Co3Cu3Sb2 (P4mm, #99), cell parameters taken from Co3Au3Sb2
functional: PBEsol
density of states within about 0.2 eV of the Fermi level: 1.052 states/eV per atom
spin polarisation near the Fermi level: -65.01 %
largest spin moment on one atom: 1.744 μB